First-principles data

methylated amorphous SiO2 (a model of SiOCH), with 2.8 Si-CH3 and 1.4 OH per nm², reaction O-[C5H15N2Si]* + Ru(EtCp)2 → O-Ru(EtCp)* + [C5H15N2Si]EtCp (Ru(EtCp)2 = bis(ethylcyclopentadienyl)ruthenium) at a full inhibitor layer of tris(dimethylamino)(methyl)silane (bound by SiMe(NMe2)3 + H* → SiC5H15N2* + C2H7N; 0.7 per nm²), 1.45 nm² cell, gas at 10 Pa / transition-state theory on ωB97M-V//r2SCAN+rVV10 (remark: not checked against measurements; from a constrained structure, not a true saddle; one patch of a glass that a learned potential made; the slab may have a lower form; with estimated vibrations) / base-10 logarithm of the unimolecular rate constant from the adsorbed state in s⁻¹ at 250 °C: -28.6
amorphous Al2O3 with 7.2 OH/nm², reaction O-[C4H12NSi]* + MoO2Cl2 → O-MoOCl2(O[C4H12NSi])* at a full inhibitor layer of bis(dimethylamino)dimethylsilane (bound by SiMe2(NMe2)2 + H* → SiC4H12N* + C2H7N; 1.8 per nm²), less one molecule per cell,, A = 1.11 nm², P = 10 Pa / transition-state theory on ωB97M-V//r2SCAN+rVV10 (remark: not checked against measurements; an unconfirmed saddle; one patch of a glass that a learned potential made; other bonds change too; the slab has a lower form; with estimated vibrations) / base-10 logarithm of the unimolecular rate constant from the adsorbed state in s⁻¹ at 400 °C: 4.0
Cu(111) (clean surface), reaction Hf(NMe2)4 → Hf(NMe2)3* + NMe2* (Hf(NMe2)4 = tetrakis(dimethylamido)hafnium) at a full inhibitor layer of butylphosphonic acid (bound by BuPO3H2 → PC4H10O3* + ½ H2; 5.4 per nm²), A = 1.48 nm², P = 10 Pa / transition-state theory on rev-vdW-DF2//r2SCAN+rVV10 (remark: not checked against measurements; a surface atom is drawn up, over an unknown barrier; from a constrained structure, not a true saddle; its electronic state is in doubt; with estimated vibrations) / base-10 logarithm of the unimolecular rate constant from the adsorbed state in s⁻¹ at 250 °C: -27.6
amorphous HfO2 with 6.7 OH per nm², reaction C3H9Si* + H2O → C3H10OSi + H* at a full inhibitor layer of hexamethyldisilazane (bound by SiMe3(NHSiMe3) + H* → SiC3H9* + SiC3H11N; 2.5 per nm²), 1.19 nm² cell, gas at 10 Pa / transition-state theory on ωB97M-V//r2SCAN+rVV10 (remark: r2SCAN+rVV10 missed its lab check on layers' densities and losses; one patch of a glass that a learned potential made; with estimated vibrations) / base-10 logarithm of the unimolecular rate constant from the adsorbed state in s⁻¹ at 250 °C: -8.1
Ru(0001) (clean surface), reaction HfCp(OMe)3 → Hf(C5H5)(OMe)2* + OMe* (HfCp(OMe)3 = (cyclopentadienyl)trimethoxohafnium) at a full inhibitor layer of bis(dimethylamino)dimethylsilane (bound by SiMe2(NMe2)2 → SiC6H17N2* + ½ H2; 1.9 per nm²), A = 1.57 nm², P = 10 Pa / transition-state theory on rev-vdW-DF2//r2SCAN+rVV10 (remark: not checked against measurements; the inhibitors move aside, over an unknown barrier; with estimated vibrations) / base-10 logarithm of the unimolecular rate constant from the adsorbed state in s⁻¹ at 250 °C: -15.1
amorphous Si3N4 with 4.3 NH2 and 4.3 NH per nm², carrying the product of RuO4 → RuO4* (with new covalent bonds), reaction RuO2(μ-O)2* + H2 → RuHO(OH)(μ-O)2*, A = 1.16 nm², P = 10 Pa / transition-state theory on optB88-vdW//r2SCAN+rVV10 (remark: not checked against measurements; a spin crossing wasn't calculated; its edge-sharing tetrahedra may be unusually reactive; its electronic state is in doubt; one patch of a glass that a learned potential made; the precursor's own reaction is doubtful; the slab has a lower form; with estimated vibrations) / base-10 logarithm of the unimolecular rate constant from the adsorbed state in s⁻¹ at 250 °C: 1.0
bare TiN(100), reaction Mo(cht)(CO)3 → Mo(cht)(CO)2* + CO* (Mo(cht)(CO)3 = tricarbonyl(cycloheptatriene)molybdenum) at a full inhibitor layer of butanethiol (bound by BuSH → C4H9S* + ½ H2; 5.6 per nm²), less one molecule per cell,, 1.78 nm² cell, gas at 10 Pa / transition-state theory on rev-vdW-DF2//r2SCAN+rVV10 (remark: not checked against measurements; from a constrained structure, not a true saddle; the reference layer relaxed to a lower form; with estimated vibrations) / base-10 logarithm of the unimolecular rate constant from the adsorbed state in s⁻¹ at 250 °C: -31.7
silicon (100) surface, 2×1 dimer reconstruction, with one hydrogen atom on each dimer atom, reaction MoOF4 → MoOF3* + F* (opening one of the surface's Si-Si bonds), A = 1.18 nm², P = 10 Pa / transition-state theory on optB88-vdW//r2SCAN+rVV10 (remark: r2SCAN+rVV10 missed its lab check on sticking probabilities; a lower path may exist; a spin crossing wasn't calculated; a structure isn't fully relaxed; an electron probably moves on adsorption; with estimated vibrations) / base-10 logarithm of the unimolecular rate constant from the adsorbed state in s⁻¹ at 250 °C: 1.0
amorphous TiO2 with 4.1 OH/nm², reaction O-[C4H12NSi]* + Ti(NMe2)4 → O-Ti(NMe2)3* + [C4H12NSi]NMe2* (Ti(NMe2)4 = tetrakis(dimethylamido)titanium) at a full inhibitor layer of bis(dimethylamino)dimethylsilane (bound by SiMe2(NMe2)2 + H* → SiC4H12N* + C2H7N; 2.0 per nm²), A = 1.46 nm², P = 10 Pa / transition-state theory on optB88-vdW//r2SCAN+rVV10 (remark: not checked against measurements; from a constrained structure, not a true saddle; one patch of a glass that a learned potential made; the true top may be higher; with estimated vibrations) / base-10 logarithm of the unimolecular rate constant from the adsorbed state in s⁻¹ at 250 °C: -4.7
W(110) (clean surface), reaction [CH3O3S]* + Hf(NMe2)4 → NMe2* + [CH3O3S]Hf(NMe2)3* (Hf(NMe2)4 = tetrakis(dimethylamido)hafnium) at a full inhibitor layer of methanesulfonic acid (bound by MeSO3H → CH3SO3* + ½ H2; 6.1 per nm²), A = 1.48 nm², P = 10 Pa / transition-state theory on rev-vdW-DF2//r2SCAN+rVV10 (remark: not checked against measurements; an inhibitor lifts off the surface, over an unknown barrier; from a constrained structure, not a true saddle; includes a rearrangement of the surface; with estimated vibrations) / base-10 logarithm of the unimolecular rate constant from the adsorbed state in s⁻¹ at 250 °C: -58.9
germanium (100) surface, 2×1 dimer reconstruction, with one hydrogen atom on each dimer atom, reaction GeH4 → GeH3* + H*, A = 1.28 nm², P = 10 Pa / transition-state theory on rev-vdW-DF2//r2SCAN+rVV10 (remark: this method missed its lab check on sticking probabilities; with estimated vibrations) / base-10 logarithm of the unimolecular rate constant from the adsorbed state in s⁻¹ at 250 °C: -3.0
native oxide of tungsten, modeled as amorphous WO3 with 4.1 OH per nm², reaction RuCpEt(CO)2 → Ru(C5H5)Et(CO)* + CO (RuCpEt(CO)2 = dicarbonyl(cyclopentadienyl)(ethyl)ruthenium), A = 1.46 nm², P = 10 Pa / transition-state theory on HSE06-D3(BJ)//r2SCAN+rVV10 (remark: r2SCAN+rVV10 missed its lab check on sticking probabilities; its electronic state is in doubt; may be too low, as electrons probably enter the slab's coarsely sampled conduction band; one patch of a glass that a learned potential made; with estimated vibrations) / base-10 logarithm of the unimolecular rate constant from the adsorbed state in s⁻¹ at 250 °C: -8.6